DD-r2SCANH with spin-orbit coupling predicts that CaNNbO₂ (Pmc2₁) has an energy by which the lowest direct gap exceeds the band gap with the DD-r2SCANH functional of 0.00 eV. DD-r2SCANH with spin-orbit coupling predicts that LiInI4 (P21/c) has an energy by which the lowest direct gap exceeds the band gap with the DD-r2SCANH functional of 0.00 eV. DD-r2SCANH with spin-orbit coupling predicts that B₄Lu₂O₉ (Pc) has an energy by which the lowest direct gap exceeds the band gap with the DD-r2SCANH functional of 0.00 eV. DD-r2SCANH predicts that MgAl2O4 (I-42d) has an energy by which the lowest direct gap exceeds the band gap with the DD-r2SCANH functional of 0.00 eV. DD-r2SCANH with spin-orbit coupling gives OSr (P6₂22) an energy by which the lowest direct gap exceeds the band gap with the DD-r2SCANH functional of 0.00 eV. DD-r2SCANH with spin-orbit coupling gives LiBaCuGeSe4 (I-4) an energy by which the lowest direct gap exceeds the band gap with the DD-r2SCANH functional of 0.00 eV. DD-r2SCANH with spin-orbit coupling gives InO₄Pa (Pbcn) an energy by which the lowest direct gap exceeds the band gap with the DD-r2SCANH functional of 0.04 eV. DD-r2SCANH with spin-orbit coupling predicts that Bi₂O₃ (I-43d) has an energy by which the lowest direct gap exceeds the band gap with the DD-r2SCANH functional of 0.00 eV.